Formula  Space group  System  Theory  Remark  Result
CNH2* on Co/Si-terminated CoSi(100)  -  -  RPBE//rev-vdW-DF2  the same calculation in rev-vdW-DF2 missed its lab check  reaction energy to form it from the gases CH4, NH3 and H2 2.20 eV
reaction Ru(PhEt)(chd)* → Ru(chd)* + PhEt* on Ru(0001) precovered with 7.5 NH per nm²  -  1.59 nm² cell, PhEt: ethylbenzene, chd: 1,3-cyclohexadiene  rev-vdW-DF2  DFT didn't follow the whole path  d_TS(Ru-C), breaking bond 2.18 Å; TS imaginary mode frequency with a frozen slab (absolute value) 49 cm-1; transition-state net Bader charge of the adsorbate 0.08 e; ZPE difference between transition state and initial state -0.04 eV
oxygen vacancy near the Al2O3/Si(001) interface  -  depth 4.3 Å in a-Al2O3 from interface 1, top Si(001) face/Al2O3, site bound to 3 Al  TASK  one site in one model; shallow levels aren't counted; includes a wider rearrangement of the stack; a lower structure may be missing  stable charge state throughout the Si band gap 2 e
AlH(N(CH3)2)2 adsorbed on Al-terminated γ-TiAl(110)  -  -  rev-vdW-DF2  -  intra-adsorbate Al–H bond length 1.76 Å
copper  No. 225  under [210] uniaxial tensile stress  RPBE  the same calculation in r2SCAN missed its lab check  tensile σ_ideal (first true-stress peak) 4.94 GPa
Si(111):Cl with one Cl on every top-layer Si atom, plus 5.2 adsorbed Cl per nm²  -  1.15 nm² slab cell  HSE06//r2SCAN+rVV10  a rebuilt layer, which a real surface needn't reach; r2SCAN+rVV10 missed its lab check on level shifts  modification-induced vacuum level shift, measured against the potential deep inside the slab 0.08 eV
gaseous [SrF2]2  -  -  PBE0-D3(BJ)  -  shortest Sr-F bond in the coordination sphere of the central atom 2.140 Å; longest Sr–F coordination distance at the Sr center 2.437 Å; q_IAO of the central Sr 1.89 e; QTAIM atomic charge q(Sr) at the central atom 1.71 e; interatomic distance between the two central atoms 3.230 Å
isolated neutral He–Ge atom pair  -  stationary He atom bombarded by Ge at the stated lab energy, classical treatment, repulsive wall only, lowest state found  scalar-relativistic r2SCAN  not checked against measurements  nuclear stopping cross section at 1915 eV 254 eV Å²; nuclear stopping cross section at 5744 eV 361 eV Å²; nuclear stopping cross section at 19146 eV 455 eV Å²; nuclear stopping cross section at 57437 eV 496 eV Å²
interstitial Sn impurity in carbon-doped silicon oxide (SiCOH) with 2 CH3 per 3 Si  -  net charge 0, mean of the cells  PBEsol on r2SCAN geometries  not checked against measurements; the glass is a bond-switching model  barrier for 10 Å migration out of its deepest site 1.97 eV
system of two uncharged K atoms in free space  -  state: lowest found, energy reference: free atoms  scalar-relativistic ωB97M-V  not checked against measurements  V(r = 0.2 Å) 7128.0 eV; V(r = 0.25 Å) 4586.1 eV; V(r = 0.3 Å) 3088.6 eV; V(r = 0.35 Å) 2121.4 eV; V(r = 0.4 Å) 1511.1 eV; V(r = 0.45 Å) 1114.0 eV
transition state for conversion of WOCl4 and CH3OH into WO(CH3O)Cl3 and HCl by homogeneous vapor-phase protonolysis  -  on the singlet surface  ωB97X-D3(BJ)  -  interatomic distance R(W-Cl) of the cleaving bond 2.75 Å; breaking-bond W-Cl MBO 0.43; interatomic distance R(H-O) of the cleaving bond 1.27 Å; breaking-bond H-O MBO 0.34; W-O distance (forming bond) 2.00 Å; Mayer bond order between the bond-forming W and O atoms 0.75
amorphous InGaZnO4  -  Ga atom (bonded to 4 O; 2.23 Å from the defect) at interstitial H (charge -1; as H on metal; nearest metals Zn at 1.7 Å, Zn at 1.7 Å, Ga at 2.2 Å, In at 2.8 Å and In at 3.0 Å)  HSE06 on r2SCAN geometries  such values missed their lab check; a learned potential made the glass; usually not the lowest form at this charge  NQCC C_Q for Ga-71 -13.6 MHz
the reaction CH3C(CH2)OH* → CH3C(CH)OH* + H* on Ni/Si-terminated NiSi(111)  -  -  RPBE//rev-vdW-DF2  not checked against measurements  surface reaction energy ΔE, each adsorbate in its own cell -0.05 eV
pristine Co(0001)  -  reaction [C2H3O2]* + MoCl5 → Cl* + [C2H3O2]MoCl4* at a full inhibitor layer of acetic acid (bound by AcOH → C2H3O2* + ½ H2; 6.8 per nm²), less one molecule per cell,, in-plane cell area 1.47 nm²  optB88-vdW//r2SCAN+rVV10  not checked against measurements; from a constrained structure, not a true saddle; the top may be a constrained point on the way into the layer  E_TS − E(separated reactants) -1.54 eV
gas-phase ion-pair formation e⁻ + HfCp2(OMe)2 → HfCp2(OMe)⁺ + OCH3⁻ + e⁻  -  -  r2SCAN-D4//ωB97X-D3(BJ)  not checked against measurements  thermochemical threshold at 0 K 8.24 eV
amorphous InGaO_x (In/Ga = 1/1)  -  Ga atom (neighbours O at 1.82, 1.83, 1.84 and 1.89 Å; nearest metal Ga at 2.99 Å), defect-free quenched configuration #1  LAK ΔSCF on r2SCAN geometries  not checked against measurements; a learned potential made the glass  core-electron binding energy shift ΔCEBE of Ga 2p from the Ga mean in the defect-free film 0.01 eV
elementary step SiF(ads) + H(ads) → HF(ads) + Si(ads) on Ir(211)  -  -  RPBE//rev-vdW-DF2  not checked against measurements  surface reaction energy ΔE, each adsorbate in its own cell 2.01 eV
LaPt5  No. 191  relaxed using the r2SCAN functional  r2SCAN + spin-orbit coupling + Boltzmann transport with a constant relaxation time  the same calculation in r2SCAN missed its lab check on Hall coefficients for a constant mean free path; so anisotropic that a polycrystal's value can lie far from the mean  low-field ordinary Hall constant at 295 K for a field applied along the a direction (positive if hole-like) 2.22 ×10⁻¹⁰ m³/C; ordinary weak-field Hall coefficient at 295 K with the field along the c axis (negative for electron-like carriers) 2.67 ×10⁻¹⁰ m³/C; low-field ordinary Hall constant at 295 K, averaged over field directions (positive if hole-like) 2.37 ×10⁻¹⁰ m³/C
wurtzite AlN carrying Mg on the cation sublattice at 2.08% site occupancy and O on the anion sublattice at 2.08% site occupancy  -  zero pressure, one Al47MgN47O SQS  hybrid DFT (HSE06)  not checked against measurements  a 3.109 Å; lattice parameter c 4.970 Å
hexagonal tungsten monocarbide  -  -  optB88-vdW//rev-vdW-DF2  not checked against measurements  ΔG_f(200 °C), harmonic approximation -0.196 eV/atom; ΔG_f(300 °C), harmonic approximation -0.194 eV/atom; ΔG_f(400 °C), harmonic approximation -0.192 eV/atom
B adatom on free-standing monolayer 2H-MoS2  -  -  hybrid DFT (HSE06)  the same atoms are lower as another defect; such sites, shapes and spins missed their lab check  z(B) − z(outer atomic plane), charge state q = +1 0.44 Å; B Bader charge, charge state +1 1.19 e; net spin magnetic moment (q = 0) 1 μ_B; d_min(B–S) in charge state 0 1.84 Å; z(B) − z(outer atomic plane), charge state q = 0 0.09 Å; B Bader charge, charge state 0 1.21 e
half-monolayer (2×1) phase of O in triply coordinated sites on Mo(110)  -  surface Mo atom (bonded to O and 10 Mo, and to N of the adsorbate; 1.0 Å below the adsorbate-free surface's top heavy atom) beside reacted N2O (split into N2 (on Mo) and O (on Mo)), surface coverage 0.89 nm⁻²  r2SCAN+rVV10  other products may be lower  Mo–O bond length 2.11 Å; shortest Mo–Mo bond 2.62 Å; longest Mo–Mo bond 3.28 Å; Mo–N bond length to the adsorbate 2.15 Å
bare W(100)  -  one impact of a neutral 25 eV He atom, incident along the normal, on a line that passes 1.46 Å from W at the top and 1.59 Å from W at the top, slab at 0 K  r2SCAN molecular dynamics  not checked against measurements; one trajectory, not a mean  final translational energy E_f of scattered He 13.77 eV; He energy retention on reflection 55.1 %; off-normal exit angle of the reflected He projectile 42 deg; angle between the incoming and outgoing velocity vectors of the reflected helium 138 deg
amorphous HfO2 with 6.7 F/nm²  -  reaction Hf* + 4 F* + 3 Sn(acac)2(g) → Hf vacancy + HfF(acac)3(g) + 3 SnF(acac)(g) at a top Hf atom (originally bonded to 5 F and 1 O), 1.19 nm² slab cell  RPBE//r2SCAN+rVV10  r2SCAN+rVV10 missed its lab check on which materials etch; one patch of a glass that a learned potential made; the surface is metastable, as it has a lower form  overall reaction energy, normalised to the number of atoms removed 0.79 eV
amorphous InGaO_x (In/Ga = 1/5)  -  Ga atom (bonded to 4 O; 3.42 Å from the defect) at interstitial H (charge -1; as H on metal; nearest metals Ga at 1.5 Å, Ga at 2.8 Å, Ga at 3.1 Å, Ga at 3.3 Å and In at 3.4 Å)  DFT (r2SCAN)  such values missed their lab check; a learned potential made the glass; usually not the lowest form at this charge  NQCC C_Q for Ga-71 -15.3 MHz; η (EFG) 0.81
gaseous WFCl2  -  name: dichlorofluorotungsten  binary-encounter-Bethe (BEB) theory on Hartree-Fock orbitals with an ωB97M-V threshold  not checked against measurements; Hartree-Fock's electronic state may differ from DFT's  total cross section for ionization by electron impact at 10 eV 0.105 Å²; total cross section for ionization by electron impact at 12 eV 0.334 Å²; total cross section for ionization by electron impact at 15 eV 1.24 Å²; total cross section for ionization by electron impact at 20 eV 3.80 Å²; total cross section for ionization by electron impact at 30 eV 7.39 Å²; total cross section for ionization by electron impact at 50 eV 10.4 Å²
gas-phase reaction RhCl(CO)2 → Rh(CO)2 + Cl  -  -  PBE0-D3(BJ)  -  Rh-Cl bond length to the leaving ligand in the reactant 2.231 Å; total Wiberg-Mayer bond order to the leaving ligand 0.55; relaxed force constant (1/compliance constant) of the scissile bond 233 N/m; Bader charge of the leaving ligand in the reactant -0.53 e; bond snapping energy (electronic, unrelaxed fragments) 402 kJ/mol
amorphous Si3N4 with 4.3 NH2 and 4.3 NH per nm²  -  (2,4-dimethylpentadienyl)(ethylcyclopentadienyl)ruthenium adsorbed on a full inhibitor layer of acetic acid (bound by AcOH + NH2* → C2H3O2* + NH3; 4.3 per nm²), 1.16 nm² cell  transition-state theory on optB88-vdW//r2SCAN+rVV10  not checked against measurements; one patch of a glass that a learned potential made; the slab has a lower form; with estimated vibrations  Arrhenius activation energy E_a,des for desorption of the intact molecule, T = 250 °C 1.09 eV; log10(k_des/s⁻¹) for molecular desorption at 150 °C 5.9; log10(k_des/s⁻¹) for molecular desorption at 250 °C 8.4; log10(k_des/s⁻¹) for molecular desorption at 350 °C 10.1
bixbyite diindium trioxide  No. 206  In-site Mn (Mn_In), charge 0, spin 2, on the In site with 6 O at a mean 2.19 Å, about C2 symmetry, nucleus: In with 6 O at 2.13 to 2.28 Å, 3.77 Å from the atom with the most spin, mean of 2 alike  hybrid DFT (HSE06)  -  ¹¹⁵In nuclear quadrupole coupling constant 173 MHz; quadrupole asymmetry parameter 0.63; N↑ − N↓ in the atom's Voronoi cell 0.002 electrons; net s-electron spin within the atom's projector augmented-wave sphere 0.002 electrons; l = 1 component of the spin population in the atom's PAW sphere 0.001 electrons
gas-phase dissociative ionization e⁻ + SiCl3(NMe2) → SiCl3⁺ + NMe2 + 2 e⁻  -  -  ωB97M-V//ωB97X-D3(BJ)  not checked against measurements  thermochemical threshold at 0 K 11.97 eV
gallium monoarsenide  No. 216  interstitial sodium at a coherent (111) twin boundary, rotation twin, charge state +1, relative to its most stable bulk site on the lower-energy side of the polar boundary  r2SCAN (VASP)  not checked against measurements; uncertain by about 0.005 eV from the potential step across the fault  site energy at 0.1 Å from the fault center toward the anion face, next to 3 As and 3 Ga -0.434 eV; site energy E_site for a position adjacent to 4 Ga and 6 As, offset 2.9 Å from the middle of the fault toward the cation-polar face -0.015 eV; site energy at 2.9 Å from the fault center toward the anion face, next to 4 As 0.152 eV; site energy at 3.7 Å from the fault center toward the anion face, next to 4 Ga and 6 As -0.011 eV; E_site (3.7 Å from the fault midplane toward the cation face, neighbors: 4 As) 0.156 eV; site energy at 6.2 Å from the fault center toward the anion face, next to 4 As 0.164 eV
[Ru(C2O4)(H2O)4](aq)  -  octahedral, singlet, ligand bound by 2 carboxyl O; ligand, in any protonation state: oxalate  ωB97M-V/SMD//B3LYP-D4 with no outer waters  -  minimum WBI of the Ru–O bonds to the ligand's carboxyl donor atoms 0.36; greatest Wiberg BO of any Ru–O(carboxy) bond 0.37; lowest Ru–H2O bond order (Wiberg) 0.25; max. WBI(Ru–OH2) 0.28